Q: What does r2SCAN+D4 give for bcc V?
A: The net magnetization is 0.00 μB per atom.